At the RPBE ΔSCF on r²SCAN+rVV10 geometries level, a surface Cu atom (bonded to 9 Cu, and to C of the adsorbate; 0.1 Å above the adsorbate-free surface's top heavy atom; one of 5 alike) beside the adsorbed product of the step ZnEt* → Zn* + Et* (earlier: ZnEt2 dissociates at its bond to Et) on bare Cu(111) (coverage 1.14 per nm²) (remark: its lab check passed, but had no case like this; the product may have lower forms) shows a core-level Cu 2p3/2 binding energy (from the Fermi level, calibrated to one measured line) of 932.65 eV and a core-level Cu 2p3/2 binding-energy shift (relative to the substrate's own line) of -0.16 eV.